Calculated properties

compound; symmetry; case; functional; remark; result
the reaction Al(Me-amd)I2* → AlI2* + Me-amd* on Al-terminated NiAl(100); -; Me-amd: N,N'-dimethylacetamidinate; harmonic transition-state theory on optB88-vdW//rev-vdW-DF2; "the same calculation in rev-vdW-DF2 missed its lab check on barriers; a bond is so stretched that an adsorbate may be little more than its pieces; the surface itself rearranges; only an estimate, as no saddle converged; further bonds break past the saddle"; "lg(k_fwd/s⁻¹) at 200 °C 1.4; lg(k_fwd/s⁻¹) at 300 °C 3.2; lg(k_fwd/s⁻¹) at 400 °C 4.6"
amorphous Ga-Zn oxide (Ga:Zn = 5:1); -; "Ga atom (bonded to 4 O; to 5 O without the defect; 3.37 Å from the defect) at an O vacancy with one H 2.9 Å away (charge -1; as H on metal; the missing O was bonded to 3 Ga; the metals nearest to the vacant site are Ga at 1.6 Å, Ga at 1.6 Å, Ga at 2.1 Å, Ga at 3.4 Å and Ga at 3.4 Å)"; DFT-r2SCAN; "such values missed their lab check; a learned potential made the glass; metals trap two of the electrons"; "⁷¹Ga C_Q 16.5 MHz; quadrupolar asymmetry parameter η_Q 0.49"
SiBrCH3 on Si-terminated ZrSi2(021) (cell axes c < a < b); -; -; rev-vdW-DF2; this method missed its lab check; energy of formation from CH4(g), SiH4(g), HBr(g) and H2(g) -1.57 eV
clean β-Ga2O3(010) surface; -; "O atom (in ClMoO2; bonded to Mo, and to Ga of the surface) of reacted MoO2Cl2 (split into ClMoO2 (on Ga and O) and Cl (on Ga)), coverage = 0.73/nm2"; r2SCAN ΔSCF on r2SCAN+rVV10 geometries; "its lab check passed, but had no case like this; the surface is metastable, as it has a lower form; other products may be lower"; "O 1s binding energy (referenced to the vacuum level of the adsorbate-free surface, calibrated to one measured line) 537.00 eV; O 1s chemical shift referenced to the substrate's own O 1s line 0.65 eV; O 1s initial-state shift vs. the substrate line 1.05 eV; ΔBE_final(O 1s) vs. substrate peak -0.40 eV"
hydroxylated (101) face of α-cristobalite (SiO2) bearing 4.9 Q³ silanols per nm²; -; "etch step (*O)TiF3 + H2O(g) → *OH + TiF3(OH)(g) (H2O breaking the last Ti-O back bond; once the site has reacted with 2 HF; Ti in place of the reacting Si atom; the site also has a dative bond to *OH), computational cell spanning 1.63 nm² in the surface plane"; rev-vdW-DF2//r2SCAN+rVV10; "r2SCAN+rVV10 missed its lab check on barriers; a higher saddle may lie on the way; the saddle covers only a later part of the step; the saddle covers only part of the step"; reverse barrier from an intermediate 0.79 eV
luzonite-type AlGa3As4; -; magnesium interstitial defect, ordered alloy, under the most favorable growth conditions for the defect, Δμ_Mg = -0.72 eV relative to the elemental phase; r2SCAN with HSE06 band edges; "a lower state may be missing; not checked against measurements"; "ΔE_f(q = +2) with the Fermi energy at the VBM 0.33 eV; formation energy for E_F in the middle of the band gap 2.00 eV"
wurtzite GaN; #186; complex formed by substitutional iron on the gallium site and substitutional germanium on the gallium site, charge 0, spin 2, about C1 symmetry, nucleus: Ga with 4 N at 1.91 to 1.96 Å, 3.19 Å from the atom with the most spin; DFT-HSE06; the isotropic part lacks core polarization; "A_iso(⁶⁹Ga) 8.15 MHz; axial hyperfine coupling constant b of ⁶⁹Ga (with A∥ = a + 2b) 0.73 MHz"
O vacancy plus H close to the interface between monoclinic-phase HfO2(001) and amorphous SiO2; -; z = 6.2 Å into amorphous SiO2, with z = 0 at interface 1; DFT-HSE06; "one site in one model; this method missed its lab check"; Fermi-contact term A_iso for Si-29, atom of highest spin density, q = 0 -1207.2 MHz
hydroxylated monoclinic ZrO2(-111), with 4.5 bridging OH per nm²; -; "C atom (in C6H17HfN2O; bonded to 2 H, N and C; one of 2 alike) of the adsorbed product of the step O-Hf(NEtMe)3* + H2O → O-Hf(NEtMe)2(OH)* + HNEtMe (earlier: Hf(NEtMe)4 binds at O-H and loses NEtMe as HNEtMe), coverage 0.75 per nm²"; PBEsol ΔSCF on r2SCAN+rVV10 geometries; "not checked against measurements; the product may have lower forms"; XPS chemical shift of C 1s vs. C bonded to 2 H, N and C in Hf(NEtMe)4(g) -0.48 eV
the reaction cyclo[CH2CH2CH2CH2CH2CH2]* → cyclo[CH2CH2CH2CH2CH2CH]* + H* on Ir(100); -; -; rev-vdW-DF2; -; "C-H separation at the saddle point for the dissociating bond 1.52 angstrom; absolute value of the transition-state imaginary frequency, frozen slab 839 cm^-1; net adsorbate charge at the transition state from Bader analysis 0.09 e; change in forward activation energy on including zero-point energy -0.09 eV"
gas-phase dissociative electron attachment e⁻ + RhCp(CO)(thf) → RhCp(thf)⁻ (as loosely held pieces) + CO; -; thf: tetrahydrofuran; B2GP-PLYP-D3(BJ)//ωB97X-D3(BJ); "not checked against measurements; a ground state's spin is unsure"; thermodynamic threshold (T = 0 K) 2.50 eV
bare RuO2(110) surface; -; ordered monolayer of the thiol C12H26S (R-SH → RS* + H*, R = dodecyl, H* on a surface anion), Γ = 2.55 molecules nm⁻², 1/cell; r2SCAN+rVV10 on rev-vdW-DF2 geometries; "not checked against measurements; r2SCAN+rVV10's magnetism here may be an artefact; without spin, though the layer may be magnetic"; per-molecule reaction energy ΔE_r (from the uncoated surface and gaseous reactant, ΔE_r < 0 favorable) -3.43 eV
the aqueous oxidation of the Si-H bond of Si(OH)3-H by H2O2 with HCl; -; 3 further explicit waters, etchant at 1 mol/L, its parts already together, multistep oxidation; DLPNO-CCSD(T)/CBS//B3LYP-D4 plus ωB97M-V/SMD solvation; "this method missed its lab check; the change with temperature is unreliable"; log10 of the reaction rate per bond in 1/s from the Eyring equation at 80 °C with the preassociated etchant complex at 1 M -4.6
amorphous Ga-Zn oxide (Ga:Zn = 1:5); -; "O atom (bonded to 2 Ga and 1 Zn; 2.72 Å from the defect) at an O vacancy holding one H (charge -1; as H on metal; the missing O was bonded to 2 Ga and 1 Zn; nearest metals Ga at 1.4 Å, Ga at 1.6 Å, Zn at 1.7 Å, Zn at 3.2 Å and Zn at 3.3 Å)"; DFT-r2SCAN; "not checked against measurements; a learned potential made the glass; it may ionize in a larger cell; metals trap two of the electrons, and in HSE06 such forms are almost never as stable as charge +1; without the cell's charged background, about 0.2 eV higher per unit of positive charge; with the core hole its sign may differ"; "initial-state O 1s core-level binding energy shift relative to the O average in the defect-free film -0.11 eV; initial-state oxygen 1s core-electron binding energy minus that of the same atom without the defect -0.29 eV"
Si-N bond-breaking reaction in wet etching of silicon nitride by aqueous H3PO4 plus H3O⁺ (cluster model Si(NHSiH3)(NH2)2-NH2); -; associative reaction path, 1 M etchant as a preformed complex, 3 added explicit waters; LC-ωPBE-D3(BJ)/SMD//B3LYP-D4; this method missed its lab check; "ΔG_RC relative to isolated reactants (T = 25 °C) -44.1 kJ/mol; ΔG_TS1 relative to the sum of the isolated reactants (Si–O bond making, T = 25 °C) -30.8 kJ/mol; ΔG of the first intermediate (adduct) vs. separated reactants at 25 °C -102.3 kJ/mol; G(INT2, adduct) − G(separated reactants) at 25 °C -106.1 kJ/mol; Gibbs free energy of TS2 (Si–N bond cleavage) relative to the separated reactants at 25 °C -64.0 kJ/mol; Gibbs energy ΔG of the post-reactive complex relative to the reactants at infinite separation (25 °C) -169.5 kJ/mol"
oxygen interstitial near the heterointerface of an amorphous Al2O3 film on amorphous InGa3Zn2O8; -; in a-InGa3Zn2O8 2.2 Å from interface 1, nearest neighbours 1 Al + 1 In + 1 Zn when q = +2, 2 Al + 1 Ga + 1 Zn when q = -2; DFT-r2SCAN; "one site in one model; a metastable level in HSE06; the glass itself may hold the carrier; the defect moves or rebonds away from this site; not converged with the cell's size; its depth differs with its charge; the same calculation in HSE06 missed its lab check"; thermodynamic transition level ε(-1/-2) relative to the valence band maximum of amorphous InGa3Zn2O8 0.17 eV